First-principles data

| Crystal | Case | Theory | Remark | Result |
|---|---|---|---|---|
| bare Mo(110) | reaction TiCl4 → TiCl2* + Cl* + Cl* (in which further bonds part too), 1.12 nm² cell | RPBE//r2SCAN+rVV10 | not checked against measurements; other bonds change too | reaction energy (from the separated reactants to the adsorbed products) -1.94 eV |
| the reaction CH3CHNHCH3* → CH3CNHCH3* + H* on Ru(10-15) | - | rev-vdW-DF2 | not checked against measurements | reaction energy (each species adsorbed separately) -0.10 eV |